Calculated properties

When an O atom (of a hydroxyl; neighbours Zn at 1.99 Å (which has 4 O), In at 2.18 Å (6 O), Zn at 2.31 Å (5 O); H at 0.978 Å; 0.98 Å from the defect) at interstitial H (charge +1; as a hydroxyl; nearest metals Zn at 2.3 Å, In at 2.5 Å, Zn at 2.6 Å, Ga at 2.6 Å and Zn at 2.8 Å) in InGaZnO₄ with an amorphous structure is calculated with LAK on r2SCAN geometries (remark: such values missed their lab check; a learned potential made the glass), the ¹⁷O quadrupolar coupling constant C_Q is -6.66 MHz and the electric field gradient asymmetry parameter is 0.67.

We ran LAK on r2SCAN geometries on an O atom (bonded to 1 Ga and 3 Zn; 3.38 Å from the defect) at interstitial H (charge +1; as a hydroxyl; nearest metals Zn at 2.2 Å, Zn at 2.4 Å, Zn at 2.4 Å, Ga at 2.6 Å and Zn at 2.8 Å) in amorphous mixed oxide of indium, gallium and zinc in the atomic proportions 1:3:6 (remark: such values missed their lab check; a learned potential made the glass; includes a lasting rearrangement of the glass) and found that its ¹⁷O quadrupolar coupling constant C_Q is -2.47 MHz.

We ran HSE06 on r2SCAN geometries on an O atom (bonded to 2 In, 1 Ga and 1 Zn; 3.98 Å from the defect) at interstitial H (charge -1; as a hydroxyl; nearest metals In at 2.5 Å, Zn at 2.6 Å, Ga at 2.6 Å, In at 2.6 Å and In at 3.0 Å) in amorphous mixed oxide of indium, gallium and zinc in the atomic proportions 2:1:1 (remark: such values missed their lab check; a learned potential made the glass; it may ionize in a larger cell; metals trap two of the electrons, and in HSE06 such forms are almost never as stable as charge +1; includes a lasting rearrangement of the glass; the sign means little, as η is near 1) and found that its ¹⁷O quadrupolar coupling constant C_Q is -1.89 MHz.

We ran HSE06 on r2SCAN geometries on an O atom (bonded to 2 In and 1 Ga; 3.35 Å from the defect) at interstitial H (charge -1; as H on metal; nearest metals Ga at 1.6 Å, Zn at 2.0 Å, In at 2.7 Å, Zn at 3.0 Å and Zn at 3.3 Å) in amorphous In-Ga-Zn oxide (In:Ga:Zn = 4:2:3) (remark: such values missed their lab check; a learned potential made the glass; usually not the lowest form at this charge) and found that its ¹⁷O quadrupolar coupling constant C_Q is 4.99 MHz.

We ran r2SCAN with semicore states on an O atom (bonded to 2 In and 2 Ga at 1.90 to 2.37 Å) in amorphous In-Ga-O with In:Ga = 1:1 (defect-free quenched configuration #4) (remark: such values missed their lab check; a learned potential made the glass) and found that its ¹⁷O quadrupolar coupling constant C_Q is 2.61 MHz.

We ran LAK on r2SCAN geometries on an O atom (bonded to 2 In and 1 Zn; 3.17 Å from the defect) at interstitial H (charge -1; as H on metal; nearest metals Zn at 1.7 Å, In at 2.0 Å, Zn at 2.7 Å, In at 2.8 Å and In at 3.2 Å) in amorphous In-Zn-O with In:Zn = 2:1 (remark: such values missed their lab check; a learned potential made the glass; usually not the lowest form at this charge) and found that its ¹⁷O quadrupolar coupling constant C_Q is 2.47 MHz.

When an O atom (bonded to 1 In, 1 Ga and 2 Zn at 1.88 to 2.22 Å) in amorphous mixed oxide of indium, gallium and zinc in the atomic proportions 4:1:1 (defect-free quenched configuration #4) is calculated with r2SCAN (remark: such values missed their lab check; a learned potential made the glass), the ¹⁷O quadrupolar coupling constant C_Q is -3.35 MHz and the electric field gradient asymmetry parameter is 0.78.

We ran LAK on r2SCAN geometries on an O atom (bonded to 2 Ga and 1 Zn; 2.84 Å from the defect) at an O vacancy holding one H (charge -1; as H on metal; the missing O was bonded to 3 Ga; nearest metals Ga at 1.8 Å, Ga at 1.9 Å, Ga at 2.3 Å, Zn at 3.1 Å and Zn at 3.2 Å) in amorphous Ga-Zn oxide (Ga:Zn = 1:1) (remark: such values missed their lab check; a learned potential made the glass; metals trap two of the electrons, and in HSE06 such forms are almost never as stable as charge +1) and found that its ¹⁷O quadrupolar coupling constant C_Q is 5.45 MHz.

When an O atom (bonded to 3 Ga; 2.92 Å from the defect) at an O vacancy holding one H (charge +1; as H on metal; the missing O was bonded to 3 Ga; nearest metals Ga at 1.8 Å, Ga at 2.2 Å, Ga at 2.4 Å, Ga at 3.3 Å and Ga at 3.5 Å) in amorphous Ga-Zn-O with Ga:Zn = 5:1 is calculated with r2SCAN (remark: such values missed their lab check; a learned potential made the glass), the ¹⁷O quadrupolar coupling constant C_Q is 5.03 MHz and the electric field gradient asymmetry parameter is 0.61.

When an O atom (bonded to 2 In, 1 Ga and 1 Zn at 1.91 to 2.30 Å) in amorphous mixed oxide of indium, gallium and zinc in the atomic proportions 10:1:1 (defect-free quenched configuration #3) is calculated with LAK on r2SCAN geometries (remark: such values missed their lab check; a learned potential made the glass), the ¹⁷O quadrupolar coupling constant C_Q is 3.67 MHz.

When an O atom (bonded to 3 In and 1 Ga at 1.84 to 2.53 Å) in amorphous mixed oxide of indium, gallium and zinc in the atomic proportions 3:1:2 (defect-free quenched configuration #3) is calculated with HSE06 on r2SCAN geometries (remark: such values missed their lab check; a learned potential made the glass), the ¹⁷O quadrupolar coupling constant C_Q is -3.18 MHz.

We ran r2SCAN on an O atom (bonded to 3 Ga; 3.01 Å from the defect) at interstitial H (charge +1; as a hydroxyl; nearest metals Ga at 2.4 Å, Ga at 2.6 Å, Ga at 2.6 Å, Ga at 3.1 Å and Ga at 3.4 Å) in Ga₂O₃ with an amorphous structure (remark: such values missed their lab check; a learned potential made the glass; includes a lasting rearrangement of the glass) and found that its ¹⁷O quadrupolar coupling constant C_Q is 5.06 MHz and its electric field gradient asymmetry parameter is 0.15.

We ran r2SCAN with semicore states on an O atom (bonded to 3 In at 2.04 to 2.15 Å) in In₂O₃ with an amorphous structure (defect-free quenched configuration #2) (remark: such values missed their lab check; a learned potential made the glass) and found that its ¹⁷O quadrupolar coupling constant C_Q is 5.14 MHz.

When an O atom (bonded to 3 In and 1 Zn; 3.50 Å from the defect) at an O vacancy holding one H (charge +1; as H on metal; the missing O was bonded to 1 In and 3 Zn; nearest metals Zn at 1.9 Å, Zn at 2.0 Å, Zn at 2.1 Å, Zn at 2.7 Å and In at 3.0 Å) in amorphous In-Zn-O with In:Zn = 1:1 is calculated with HSE06 on r2SCAN geometries (remark: such values missed their lab check; a learned potential made the glass; includes a lasting rearrangement of the glass; the sign means little, as η is near 1), the ¹⁷O quadrupolar coupling constant C_Q is -2.91 MHz.

When an O atom (bonded to 4 Zn; 3.93 Å from the defect) at an O vacancy holding two H (charge +2; as one H on metal and a hydroxyl; the missing O was bonded to 2 Ga and 1 Zn; nearest metals Ga at 1.8 Å, Ga at 1.9 Å, Zn at 2.3 Å, Zn at 2.7 Å and Zn at 3.6 Å) in amorphous Ga-Zn-O with Ga:Zn = 1:2 is calculated with HSE06 on r2SCAN geometries (remark: such values missed their lab check; a learned potential made the glass), the ¹⁷O quadrupolar coupling constant C_Q is -1.70 MHz.

We ran HSE06 on r2SCAN geometries on an O atom (bonded to 3 Ga; 3.54 Å from the defect) at interstitial H (charge +1; as a hydroxyl; nearest metals Ga at 2.4 Å, Zn at 2.5 Å, Ga at 2.9 Å, In at 3.0 Å and In at 3.0 Å) in amorphous mixed oxide of indium, gallium and zinc in the atomic proportions 1:3:2 (remark: such values missed their lab check; a learned potential made the glass) and found that its ¹⁷O quadrupolar coupling constant C_Q is 5.75 MHz.

When an O atom (bonded to 3 Ga; 3.70 Å from the defect) at an O vacancy (charge +2; the missing O was bonded to 3 Ga; nearest metals Ga at 2.0 Å, Ga at 2.1 Å, Ga at 2.2 Å, Ga at 2.9 Å and Ga at 3.5 Å) in amorphous mixed oxide of indium, gallium and zinc in the atomic proportions 1:4:1 is calculated with r2SCAN (remark: such values missed their lab check; a learned potential made the glass; includes a lasting rearrangement of the glass), the ¹⁷O quadrupolar coupling constant C_Q is 3.41 MHz and the electric field gradient asymmetry parameter is 0.25.

When an O atom (bonded to 3 In and 1 Ga; to 2 In and 1 Ga without the defect; 2.60 Å from the defect) at an O vacancy (charge 0; the missing O was bonded to 1 In and 2 Ga; nearest metals In at 1.6 Å, Ga at 1.7 Å, Ga at 2.9 Å, In at 3.1 Å and Zn at 3.4 Å) in amorphous In-Ga-Zn oxide (In:Ga:Zn = 1:2:1) is calculated with HSE06 on r2SCAN geometries (remark: such values missed their lab check; a learned potential made the glass; includes a lasting rearrangement of the glass), the ¹⁷O quadrupolar coupling constant C_Q is -2.14 MHz.

When an O atom (bonded to 3 In and 1 Ga; 3.37 Å from the defect) at interstitial H (charge -1; as H on metal; nearest metals In at 1.8 Å, In at 2.0 Å, Ga at 2.8 Å, In at 3.0 Å and Ga at 3.7 Å) in amorphous In-Ga-O with In:Ga = 3:1 is calculated with HSE06 on r2SCAN geometries (remark: such values missed their lab check; a learned potential made the glass; usually not the lowest form at this charge), the ¹⁷O quadrupolar coupling constant C_Q is 2.67 MHz.

When an O atom (bonded to 3 In and 1 Zn; 3.23 Å from the defect) at an O vacancy holding one H (charge -1; as H on metal; the missing O was bonded to 2 In and 2 Zn; nearest metals Zn at 1.9 Å, In at 2.1 Å, In at 2.1 Å, Zn at 2.5 Å and In at 3.2 Å) in amorphous mixed oxide of indium, gallium and zinc in the atomic proportions 5:1:6 is calculated with r2SCAN (remark: such values missed their lab check; a learned potential made the glass; it may ionize in a larger cell; metals trap two of the electrons, and in HSE06 such forms are almost never as stable as charge +1), the ¹⁷O quadrupolar coupling constant C_Q is -2.34 MHz and the electric field gradient asymmetry parameter is 0.60.

When an O atom (bonded to 1 In and 3 Zn; 3.96 Å from the defect) at an O vacancy holding two H (charge 0; as two H on metals; the missing O was bonded to 1 In and 3 Zn; nearest metals Zn at 2.0 Å, Zn at 2.1 Å, In at 2.4 Å, Zn at 2.6 Å and Zn at 2.6 Å) in amorphous In-Zn oxide (In:Zn = 1:5) is calculated with r2SCAN (remark: such values missed their lab check; a learned potential made the glass), the ¹⁷O quadrupolar coupling constant C_Q is 1.64 MHz and the electric field gradient asymmetry parameter is 0.53.

When an O atom (bonded to 2 In and 2 Zn; 2.84 Å from the defect) at interstitial H (charge +1; as a hydroxyl; nearest metals Zn at 2.5 Å, Zn at 2.6 Å, In at 2.6 Å, In at 2.6 Å and Zn at 2.8 Å) in amorphous In-Zn oxide (In:Zn = 1:2) is calculated with LAK on r2SCAN geometries (remark: such values missed their lab check; a learned potential made the glass), the ¹⁷O quadrupolar coupling constant C_Q is 2.36 MHz.

We ran r2SCAN on an O atom (bonded to 1 In, 1 Ga and 1 Zn; 3.66 Å from the defect) at an O vacancy (charge +2; the missing O was bonded to 2 In and 2 Zn; nearest metals In at 2.4 Å, Zn at 2.7 Å, In at 2.8 Å, Zn at 3.2 Å and In at 3.6 Å) in amorphous mixed oxide of indium, gallium and zinc in the atomic proportions 2:1:2 (remark: such values missed their lab check; a learned potential made the glass; includes a lasting rearrangement of the glass) and found that its ¹⁷O quadrupolar coupling constant C_Q is 3.89 MHz and its electric field gradient asymmetry parameter is 0.21.